At the r2SCAN+rVV10 level, Ba4Te2SeS in P2/m shows a mean Bader atomic volume of barium of 29.0 Å^3, a mean Bader atomic volume of tellurium of 53.6 Å^3, a mean Bader atomic volume of selenium of 44.2 Å^3 and a mean Bader atomic volume of sulfur of 40.6 Å^3. According to r2SCAN+rVV10, C4H11Br2N in #62 has a mean Bader atomic volume of carbon of 9.0 Å^3, a mean Bader atomic volume of hydrogen of 5.8 Å^3, a mean Bader atomic volume of nitrogen of 7.2 Å^3 and a mean Bader atomic volume of bromine of 37.9 Å^3. At the r2SCAN level, Ca3ScZr2As6 in #12 shows a mean Bader atomic volume of calcium of 13.7 Å^3, a mean Bader atomic volume of scandium of 11.3 Å^3, a mean Bader atomic volume of zirconium of 14.5 Å^3 and a mean Bader atomic volume of arsenic of 32.8 Å^3. According to r2SCAN, ScAuAl4Ge2 in #166 has a mean Bader atomic volume of scandium of 12.5 Å^3, a mean Bader atomic volume of gold of 38.9 Å^3, a mean Bader atomic volume of aluminum of 7.9 Å^3 and a mean Bader atomic volume of germanium of 33.9 Å^3. At the r2SCAN level, Ba3Al2Ge4 in C2/m shows a mean Bader atomic volume of barium of 28.0 Å^3, a mean Bader atomic volume of aluminum of 11.7 Å^3 and a mean Bader atomic volume of germanium of 34.2 Å^3. According to r2SCAN+U, TiW(PO4)3 in #161 has a mean Bader atomic volume of titanium of 6.7 Å^3, a mean Bader atomic volume of tungsten of 9.6 Å^3, a mean Bader atomic volume of phosphorus of 2.8 Å^3 and a mean Bader atomic volume of oxygen of 16.1 Å^3. According to r2SCAN, SrSn(AsO4)2 in #147 has a mean Bader atomic volume of strontium of 18.1 Å^3, a mean Bader atomic volume of tin of 9.6 Å^3, a mean Bader atomic volume of arsenic of 7.7 Å^3 and a mean Bader atomic volume of oxygen of 15.3 Å^3. According to r2SCAN, Sc2RhAl in #216 has a mean Bader atomic volume of scandium of 11.5 Å^3, a mean Bader atomic volume of rhodium of 28.6 Å^3 and a mean Bader atomic volume of aluminum of 16.5 Å^3.